r2SCAN gives BaSrAg2 (Amm2) a spectral extent of optical hyperbolicity of 0.00 eV and an absorptive part ε2 of the interband dielectric function averaged from 800 to 2500 nm of 26.
r2SCAN gives SrCaGaSi (Amm2) a Ca NQCC (absolute value) of 1.20 MHz, a Ca NQR frequency ν_NQR (highest line) of 0.258 MHz, a Vzz(Ga) of -3.32 ×10²¹ V/m², a ηQ(Ga) of 0.78, a Ga NQCC (absolute value) of 13.7 MHz and a Ga NQR frequency ν_NQR (highest line) of 7.52 MHz.
r2SCAN predicts that Fe3Ir4Al8 (Pm-3m) has a DOS(EF) (with SOC) of 0.35 per eV per atom and a cohesive energy Ec including the spin-orbit interaction of 5.23 eV per atom.
r2SCAN gives Ti2TaGe (P4/mmm) (remark: metallic, and in good metals electrons carry most of the heat) a ratio of bulk modulus to shear modulus of 3.21, a longitudinal wave velocity of 4.89 km/s, a transverse speed of sound of 2.29 km/s, a Debye sound velocity vD of 2.58 km/s, a Debye characteristic temperature of 303 K and a minimum lattice thermal conductivity κ_min of 0.82 W/m·K.
r2SCAN+U gives KFe2Mo2O10H3 (C2/m) a magnetic moment of 0.0 μB per atom.
r2SCAN gives Y2Pd2Si3 (Cmcm) a nearest-neighbour Si–Si distance of 2.34 Å, a shortest Pd–Si distance of 2.48 Å and a shortest Y–Si distance of 2.93 Å.
r2SCAN+U predicts that jarosite-type KFe3(SeO4)2(OH)6 has a magnetic moment of 0.2 μB per atom.
r2SCAN gives CeAsOSe2 (P21/m) an average volume per atom of 22 Å³/atom.
HSE06 predicts that LiAlSi2O6 (P21/c) has a computed smallest valence-to-conduction band separation at the same k-point of 7.59 eV and a computed band gap in the presence of spin-orbit coupling of 7.55 eV.
r2SCAN gives BaMg4Al (Pmma) an average Bader volume per Ba atom of 32.9 Å3, an average Bader volume per Mg atom of 19.1 Å3 and an average Bader volume per Al atom of 58.8 Å3.
r2SCAN shifted to the HSE06 gap gives Ca2Zn7F18 (P-1) a long-wavelength index of refraction of 1.49, an ε∞ of 2.23, a refractive index at 589 nm of 1.50, an optical birefringence (λ → ∞) of 0.010, a birefringence value (Δn) at λ = 589 nm of 0.010 and an Abbe number of 90.
r2SCAN+rVV10 gives Cs2BrF (P4/nmm) an average volume per atom of 37 Å³/atom.
HSE06 predicts that Rb4GeTcS6 (P1) has a highest Tc on-site moment magnitude within atom-centered spheres of 0.58 Bohr magnetons.
r2SCAN+U+rVV10 predicts that Rb3Tl3CrCl8 (C2/m) has a ⟨μ_spin(Cr)⟩ including induced moments of 4 Bohr magnetons.
r2SCAN predicts that Zr2TaRu3 (Cmmm) has an absorptive part ε2 of the interband dielectric function averaged from 800 to 2500 nm of 31.
r2SCAN+rVV10 predicts that Mn2CrTe4 (Imma) has a Te 5p electron count per atom (filled states) of 4.6 and an occupied Te 5p band centre relative to EF of -3.12 eV.
r2SCAN gives Rh2VGe (I4/mmm) a modulus of rigidity of 89.9 GPa, an E of 238 GPa, a negative ratio of transverse to axial strain of 0.32, a mass per unit volume of 10 g/cm³, a bulk modulus B of 225 GPa and a universal anisotropy index (5G_V/GR + KV/KR − 6) of 0.56.
r2SCAN gives Ag2SiS3 (Cmc21) a second-order elastic constant C11 of 61.8 GPa, a second-order elastic constant C12 of 51.4 GPa, a second-order elastic constant C13 of 37.7 GPa, a second-order elastic constant C22 of 92.0 GPa, a second-order elastic constant C23 of 54.9 GPa and a second-order elastic constant C33 of 91.7 GPa.
r2SCAN predicts that InNb3S6 (P63/mcm) has a reflectance at 450 nm of 40 %, a reflectance at 550 nm of 38 %, a reflectance at 633 nm of 34 % and a reflectance at 650 nm of 33 %.
r2SCAN predicts that CuCd2NpO6 (C2/m) has an energy above the convex hull of 26 meV per atom, an atomisation energy per atom of 4.61 eV per atom, a mass per unit volume of 7.85 g/cm³ and a heat of formation with spin-orbit effects included of -1.893 eV per atom.
r2SCAN gives Ca2Zn6Si3 (P-62m) a Zn 3d electron count per atom (filled states) of 10, an occupied Zn 3d band centre relative to EF of -7.70 eV, a Si 3p electron count per atom (filled states) of 4.2 and an occupied Si 3p band centre relative to EF of -2.99 eV.
r2SCAN predicts that Sr2IrGa7 (P-4m2) has a perceptual lightness L* of 82, a redness (a*) of -2, a CIELAB b* of 4 and a C*ab of 4.
r2SCAN gives Hf6Cu7Zn16 (Fm-3m) a DOS at the Fermi level of 0.46 per eV per atom.
r2SCAN predicts that ScNb6Sn6 (P6/mmm) has a perceptual lightness L* of 75, a redness (a*) of 2, a CIELAB b* of 3 and a C*ab of 3.